First-principles data

Crystal	Space group	Case	Functional	Remark	Result
TiGeO4	Cmmm	+0.75% uniaxial strain along [001]	PBEsol	without LO-TO splitting	highest zone-center phonon frequency 806 cm⁻¹
BaSrCuZn	R3m	-	HSE06	doubtful	mean Fermi velocity 4.773 10⁵ m/s
trigonal Al4In2P3As3	P3m1, no. 156	+2% biaxial strain in the (0001) plane	GFN1-xTB (tight binding)	-	volume 24 Å³ per atom
monoclinic AlCrMnB2	C2/m, no. 12	-	PBEsol	-	volume 9 Å³ per atom